With DFT (r2SCAN), we obtain for BaSrW<sub>2</sub>O<sub>8</sub> (space group I-4, #82) a G of 30 GPa and a tensile modulus of 78 GPa.

Calculations on ZnZrO3 (space group R3c) with DFT (r2SCAN) yield a crystal density of 5.81 g cm⁻³, an E<sub>compound</sub> − E<sub>competing</sub> phases of 87 meV/atom and an E<sub>coh</sub> of 5.95 eV atom⁻¹.

With DD-r2SCANH with spin-orbit coupling, we obtain for YInS2 (space group R-3m) a DD-r²SCANH E<sub>g</sub>(min. direct) − E<sub>g</sub>(fundamental) of 1.16 eV.

Calculations on Zr<sub>3</sub>TlC<sub>2</sub>S<sub>2</sub> (space group R-3m, #166) with DFT (r2SCAN) yield a G of 32 GPa and a tensile modulus of 88 GPa.

Calculations on In<sub>2</sub>VO<sub>4</sub>(AsO<sub>4</sub>) (space group Pmmn, #59) with hybrid DFT (HSE06) yield a computed energy gap of 4.06 eV.

With r2SCAN+U, we obtain for Rb<sub>2</sub>CrO<sub>4</sub> (space group Pnma, #62) a G of 14 GPa and a tensile modulus of 36 GPa.

With r2SCAN+rVV10, we obtain for KAc3GeTe3 (space group P21/m) a bulk modulus B of 40 GPa.

With DFT (r2SCAN), we obtain for Cs<sub>2</sub>MgSi<sub>4</sub>Te<sub>8</sub> (space group I-42m, #121) a G of 3 GPa and a tensile modulus of 8 GPa.

With PBE0, we obtain for HfAuGa (space group F-43m) an atomic volume of 20.2 Å³/atom.

With DFT (r2SCAN), we obtain for YMn2Si2 (space group I4/mmm) a net spin moment of 0.00 μB/atom.

With r2SCAN+rVV10, we obtain for the (0001) surface of Na2Zr3O2N2 (space group P-3m1) a WF of 3.76 eV.

Calculations on YGeO (space group P4/nmm, #129) with DFT (r2SCAN) yield an atomic volume of 18.5 Å³/atom.

With DFT (r2SCAN), we obtain for the (100) surface of AgAuZn2 (space group Fm-3m) a WF of 4.26 eV.

Calculations on BaHf(BO<sub>3</sub>)<sub>2</sub> (space group R-3, #148) with hybrid DFT (HSE06) yield a computed energy gap of 6.70 eV.

With DFT (r2SCAN), we obtain for Li<sub>5</sub>TiP<sub>3</sub>(010) (space group Imm2, #44) a surface energy σ of 0.49 J/m².

With DFT (r2SCAN), we obtain for Hf<sub>12</sub>Ga<sub>4</sub>Sn<sub>5</sub>B<sub>12</sub> (space group P31m, #157) a net spin moment of 0.00 μB/atom.

With r2SCAN, against HSE06's band edges, we obtain for a P dopant on a S site (P<sub>S</sub>) in Ag<sub>2</sub>ZnSiS<sub>4</sub> (space group Pc, #7) a donor level below the CBM of 2.57 eV, a deepest defect level measured from the nearest band edge of 1.25 eV and a dopant acceptor ionisation energy from the valence-band edge of 1.25 eV.

With DFT (r2SCAN), we obtain for Pt<sub>5</sub>Cu<sub>3</sub>Zn (space group P-3m1, #164) a computed energy gap of 0.00 eV.

Calculations on YAG (Y<sub>3</sub>Al<sub>5</sub>O<sub>12</sub>) (space group Ia-3d, #230) with an estimate of Ce³⁺'s light (r2SCAN+U ΔSCF and a learned potential's force constants) yield an estimated Stokes shift of the Ce³⁺ emission of 0.27 eV and a predicted full width at half maximum of each of the two Ce³⁺ emission sub-bands at room temperature of 225 meV.

Calculations on In3AlP4 (space group P-43m) with r2SCAN+rVV10 yield a G of 37 GPa and a tensile modulus of 96 GPa.

With DFT (r2SCAN), we obtain for Ta<sub>3</sub>Co<sub>4</sub>Be<sub>8</sub> (space group Fm-3m, #225) a ΔE<sub>f</sub> of -0.28 eV atom⁻¹.

With r2SCAN+rVV10, we obtain for BaMgSb (space group I4/mmm, #139) a net spin moment of 0.00 μB/atom.

Calculations on Sc<sub>4</sub>Zr<sub>3</sub>N<sub>8</sub> (space group R-3m, #166) with DFT (r2SCAN) yield a bulk modulus B of 209 GPa.

Calculations on TiTaAl<sub>2</sub>(100) (space group I4/mmm, #139) with DFT (PBEsol) yield a surface energy σ of 2.03 J/m².

With hybrid DFT (HSE06), we obtain for Na<sub>3</sub>VCl<sub>6</sub> (space group C2, #5) a computed energy gap of 3.03 eV.

Calculations on Ba3As2S6 (space group R3c) (against: CdTe) with G₀W₀@r2SCAN yield a computed G0W0 band gap of 3.48 eV.

With HSEsol, we obtain for Ca<sub>7</sub>Ag<sub>16</sub>CdTe<sub>16</sub> (space group P-3m1, #164) a net spin moment of 0.00 μB/atom.

With hybrid DFT (HSE06), we obtain for Sr2HfGeO6 (space group I4/m) a net spin moment of 0.00 μB/atom.

With hybrid DFT (HSE06), we obtain for BaSrBiTaO<sub>6</sub> (space group Pc, #7) a computed energy gap of 3.75 eV.

Calculations on La<sub>13</sub>Nd<sub>6</sub>O<sub>28</sub> (space group R3m, #160) with DFT (r2SCAN) yield a crystal density of 6.79 g cm⁻³ and an E<sub>compound</sub> − E<sub>competing</sub> phases of 32 meV/atom.

Calculations on TaMoB<sub>2</sub> (space group P2<sub>1</sub>/m, #11) with DFT (r2SCAN) yield a bulk modulus B of 310 GPa.

With DFT (r2SCAN), we obtain for Sc<sub>3</sub>BO<sub>6</sub> (space group Pnma, #62) a net spin moment of 0.00 μB/atom.